| Compound | Space group | System | Functional | Remark | Result |
|---|---|---|---|---|---|
| FeGeO3 | C2/c | +3% biaxial strain in the (001) plane, other dimensions held | HSE03 | - | largest on-site spin moment 3.476 μB |
| Ba2CoCuO6 | P-3m1 | -4.5% uniaxial strain along [0001] | GGA-PBEsol | doubtful | largest on-site spin moment 0.600 μB; strain energy 17.83 meV atom⁻¹; uniaxial tensile stress (negative in compression) -11.53 GPa |
| EuCu4P12 | Im-3 | - | PBE+U | - | largest on-site spin moment 6.730 μB |
| Ca2NiNbO6 | P21/m | - | PBE+U | - | largest on-site spin moment 1.530 μB |
| HgMnS2 | R3m | - | DFT-LDA | not the ground state | largest on-site spin moment 4.630 μB |
| Au2IrV2C5 | Imm2 | - | GGA-PBE | - | largest on-site spin moment 0.000 μB |
| VTaO4 | R-3m | - | r²SCAN | - | largest on-site spin moment 1.925 μB |
| NiPO3 | - | nanosheet | GGA-PBEsol | not the ground state | largest on-site spin moment 1.544 μB |